DFT results

RPBE on rescaled r2SCAN geometries run on additional Cl atom in a-Al60Ti40, mean over cells, without zero-point energy (remark: not checked against measurements; a site's energy may be too low, if the glass itself settled; a most stable site has a host atom moved to another place, and a lower one may have been missed; the glass itself settled at a site, which makes this unsure; the chain of hops may not join up in DFT; for H in metallic glasses such barriers are mostly above the measured ones; a learned potential made the glass) finished: activation barrier for diffusion = 1.88 eV